crystal, space group, system, functional, remark, result
PbTiO3(001) thin-film capacitor (polar tetragonal P4mm phase) with Rh-terminated RhAl(001) electrodes at zero bias (short circuit), -, "16 cation planes thick, ending in TiO2 below and PbO above, CsCl-type RhAl strained to fit the film, abrupt single-domain model, polarized toward the top interface, planes counted from the interface that the polarization points away from", r2SCAN+rVV10, not checked against measurements; the electrode is strained by up to 7.8%, out-of-plane polar shift between the cation and anion sublattices at cation layer 7 0.33 Å; out-of-plane polar shift between the cation and anion sublattices at cation layer 8 0.44 Å; out-of-plane polar shift between the cation and anion sublattices at cation layer 9 0.33 Å; out-of-plane polar shift between the cation and anion sublattices at cation layer 10 0.44 Å; out-of-plane polar shift between the cation and anion sublattices at cation layer 11 0.32 Å; out-of-plane polar shift between the cation and anion sublattices at cation layer 12 0.44 Å
"polar orthorhombic (Pca21) Hf0.5Zr0.5O2 with Al on 6.25% of the cation sites, Si on 3.12% of the cation sites and compensating vacancies on 1.56% of the O sites", -, "stress-free, one quasi-random Zr15Hf14Al2SiO63 cell, single domain, axis 1 the long one and 3 along the polarization as counted from fluorite", r2SCAN+rVV10, not checked against measurements; the polar phase is strongly distorted, piezoelectric stress coefficient e33 -1.64 C m⁻²; piezoelectric stress coefficient e31 -1.88 C m⁻²; piezoelectric stress coefficient e32 -1.60 C m⁻²; piezoelectric stress coefficient e15 -0.40 C m⁻²; piezoelectric stress coefficient e24 0.83 C m⁻²
(100) silicon with a 2×1 dimer reconstruction and every dimer atom singly Cl-terminated, -, "etch step (*Si)2(*SiCl)SiCl + MeOH(g) → (*Si)2(*SiCl)Si(OCH3) + HCl(g) (MeOH replacing Cl), supercell cross-section 1.18 nm²", r2SCAN+rVV10, -, Si–O distance of the newly created bond at the product geometry 1.63 Å
"fluorinated (0001)-oriented alpha-phase Al2O3, fluorine areal density 15.3×10¹⁴ cm⁻²", -, "ligand transfer F* + BCl3 → Cl* + BFCl2, which hands Cl to a top Al atom (originally bonded to 3 O and 3 F; already with 1 Cl in place of as many F), 1.37 nm^2 surface supercell", r2SCAN+rVV10, a surface atom is also pulled from its site; the product has a lower form, equilibrium length of the newly formed Cl-Al bond in the optimized product structure 2.18 Å
interstitial O in amorphous In-Ga-Zn oxide (In:Ga:Zn = 3:1:1), -, "at a site where it rests at charge 0 as a peroxide ion, with O bonded to In at 2.16 Å, In at 2.26 Å, In at 2.42 Å, and O bonded to In at 2.23 Å, In at 2.30 Å, In at 2.35 Å", HSE06 (relaxed in HSE06), "a learned potential made the glass; not checked against measurements, and a related check on crystals missed; one site in one model", correlation energy U -0.83 eV
amorphous HfO2 with 6.7 F per nm², -, "reaction Hf* + 4 F* + NH3(g) → Hf vacancy + HfF4(NH3)(g) at a top Hf atom (originally bonded to 5 F and 1 O), 1.19 nm² cell", HSE06-D3(BJ)//r2SCAN+rVV10, "not checked against measurements; one patch of a glass that a learned potential made; the surface is metastable, as it has a lower form", energy change of the overall reaction per etched atom 2.92 eV
M-phase (P21/c) Hf0.5Zr0.5O2 (-111) film with 3 layers of metal ions and vacuum on both sides, -, "4 H2O adsorbed on each side of the slab per 44 Å² cell, alternating Hf and Zr cation planes", r2SCAN+rVV10, not checked against measurements, average cation Bader charge in cation layer 1 from the surface (averaged over both surfaces) 2.67 e; average cation Bader charge in cation layer 2 from the surface (averaged over both surfaces) 2.67 e
"one Ir adatom at the A step of Cu(111), the step with a square microfacet", -, -, DFT (PBEsol), "the adatom is metastable, as it's lower once it enters or rearranges the surface", "energy change for attachment to the step from the lower terrace, relative to the terrace site -1.341 eV"
Al3YN4, "Cm, No. 8", "substitutional iron impurity at the aluminum site, ordered alloy, Wyckoff position 2a, coordinated by 4 N at an average distance of 1.96 Å", r2SCAN with HSE06 band edges, less sure for a partly filled d or f shell; a charge may not be stable; the carriers may be the host's own; the host's gap may be too narrow; this method missed its lab check, (+3/+2) triple donor level above the valence band 0.06 eV; (+3/+2) triple donor level below the conduction band 3.65 eV
CH2CHCHC adsorbed on Mo/Si-terminated tetragonal MoSi2(110), -, -, rev-vdW-DF2, -, "d_min(C–Si), adsorbate C to surface Si 1.85 Å; d_min(C–Mo), adsorbate C to surface Mo 2.35 Å; r_max(C–C), adsorbate-internal bonds 1.50 Å; max. C-H bond length (adsorbate) 1.10 Å"
isolated Se⁰–Ir⁰ atom pair, -, "lowest state found, E_int/Vnn, with Vnn the nuclear repulsion energy", scalar-relativistic r2SCAN, not checked against measurements, ratio of the interatomic potential to the unscreened nuclear Coulomb repulsion at 0.8 Å 0.0114; ratio of the interatomic potential to the unscreened nuclear Coulomb repulsion at 0.9 Å 0.00791; ratio of the interatomic potential to the unscreened nuclear Coulomb repulsion at 1 Å 0.00545
monoclinic (P21/c) ZrO2 with Sc on 12.5% of the cation sites and F on 6.25% of the anion sites, -, "stress-free, one quasi-random Zr28Sc4O60F4 cell", DFT (r2SCAN), not checked against measurements, computed Eg (counting any defect levels) 4.3 eV
"H-terminated Si(001)-(2×1) with a subsurface C neighbour (one atom, just below the reaction site)", -, "reaction H* + H* → H2(g) (recombinative desorption) at neighbouring atoms of two dimers in one row (Si-H and Si-H), periodic surface cell, 2.36 nm²", RPBE//r2SCAN+rVV10, not checked against measurements, "ΔE to the non-interacting products (reaction energy) 2.12 eV; ΔE_rxn (adsorbed products, before desorption) 2.14 eV; E_des (product) -0.01 eV"
inward diffusion of H at the Al/Ir-terminated IrAl(110) surface, -, "the most weakly bound atom of an adsorbed layer of 9.8 H atoms/nm² (5 per cell), with the others left on the surface, from its most stable site up to 2.15 Å deep to that 2.15 to 4.3 Å deep", r2SCAN+rVV10 on rescaled rev-vdW-DF2 geometries, not checked against measurements, "Ea (overall, without ZPE) 0.81 eV"
WN, "Pm-3m, No. 221", F at a vacancy trap on the N sublattice, r2SCAN+rVV10 on rescaled r2SCAN geometries, "not checked against measurements; the lowest interstitial has a host atom off its site, which may take a high barrier to reach; in the undisturbed crystal it would dissolve less, bind to vacancies much more strongly and perhaps move faster", log10 of the vacancy-to-host-atom ratio at which half of the fluorine is trapped at 100 °C -44.5; log10 of the vacancy-to-host-atom ratio at which half of the fluorine is trapped at 400 °C -24.5; log10 of the vacancy-to-host-atom ratio at which half of the fluorine is trapped at 800 °C -15.3
amorphous In-Zn oxide (In:Zn = 2:1), -, "In atom (bonded to 6 O; 3.49 Å from the defect) at an O vacancy holding two H (charge +2; as one H on metal and a hydroxyl; the missing O was bonded to 4 In; nearest metals In at 2.1 Å, In at 2.2 Å, In at 2.7 Å, In at 3.1 Å and In at 3.5 Å)", HSE06 on r2SCAN geometries, "such values missed their lab check, which had only other elements; a learned potential made the glass", ¹¹⁵In quadrupolar coupling constant C_Q -177 MHz
bare TiN(100), -, "reaction Ru(EtCp)(dmpd) → Ru(dmpd)* + EtCp* (Ru(EtCp)(dmpd) = (2,4-dimethylpentadienyl)(ethylcyclopentadienyl)ruthenium) at a full inhibitor layer of acetylacetone (enol) (bound by Hacac → C5H7O2* + ½ H2; 3.4 per nm²), 1.78 nm² cell, gas at 10 Pa", transition-state theory on rev-vdW-DF2//r2SCAN+rVV10, "not checked against measurements; a surface atom is drawn up, over an unknown barrier; from a constrained structure, not a true saddle; its electronic state is in doubt; the final products' energy is unknown; with estimated vibrations", "log10 of net reaction events per site per second at 150 °C, disregarding competing reactions -63.4; log10 of net reaction events per site per second at 250 °C, disregarding competing reactions -51.6; log10 of net reaction events per site per second at 350 °C, disregarding competing reactions -43.4"
interstitial H at the tetragonal MoSi2(110)/Si-terminated 3C-SiC(111) coincidence interface, -, "one solute atom per 0.71 nm², with SiC strained -2% and -2.3% to fit a 4:9 surface-cell match at 0.1° rotation", RPBE, "the same calculation in r2SCAN missed its lab check; an idealized interface, with no sites tried inside the SiC", "Rice-Wang change in work of separation per solute atom, solute on the MoSi2 fracture surface (negative if embrittling) -0.21 eV"
the gas-phase reaction TiMe(OMe)3 → TiMe(OMe)2 + OMe, -, -, ωB97M(2)//PBE0-D3(BJ), not checked against measurements, BDE_298 424.9 kJ mol⁻¹
NbCl5 + N2H4 → Nb(NH2NH)Cl4 + HCl protolysis transition state in the gas phase, -, step 1 of 2 on the singlet surface, ωB97X-D3(BJ), -, imaginary-mode wavenumber (magnitude) 58 1/cm; r(Cl–H) for the extra bond linking the two reactants 2.00 Å; Mayer bond order of the additional Cl–H bond between the two reactants 0.24; total Hirshfeld charge of the reactant 1 fragment -0.34 e
aqueous reaction [BF2(OH)-OH]⁻ + HF (B-O bond cleavage), -, "3 additional explicit water molecules, 1 M etchant, dissociative pathway", PBE0-D3(BJ)/SMD//B3LYP-D4, "this method missed its lab check; rough, as its top isn't a saddle", "effective activation Gibbs energy at 25 °C (maximum rise above the lowest preceding minimum, reactants included) 60.9 kJ mol⁻¹; log10 of the Eyring rate constant per bond (s⁻¹) at 25 °C and 1 M etchant 2.1"
"SiMe3(NMe2) adsorbed on Ge(100)-(2×1), with one Cl on each dimer atom", -, molecularly adsorbed at 0.78 per nm², ωB97M-V//r2SCAN+rVV10, not checked against measurements, "electronic adsorption energy ΔE_ads, exothermic negative -0.47 eV"
"loss of one H atom from adsorbed AlH2 to the Mo(110) surface, leaving AlH* and H*", -, -, optB88-vdW//rev-vdW-DF2, "the same calculation in rev-vdW-DF2 missed its lab check; no saddle, as the path falls straight to the products; the top lies below the separated reactants or products", "barrier along the proposed path, relative to the adsorbed reactant -0.01 eV"
amorphous InGaZnO4 (cooled at 3 K/ps), -, "O atom (bonded to 2 In and 1 Ga; 2.57 Å from the defect) at interstitial H (charge +1; as a hydroxyl; nearest metals Zn at 2.4 Å, In at 2.6 Å, In at 2.7 Å, Zn at 2.9 Å and Zn at 3.0 Å)", LAK on r2SCAN geometries, such values missed their lab check; a learned potential made the glass, C_Q (e²qQ/h) of ¹⁷O 5.47 MHz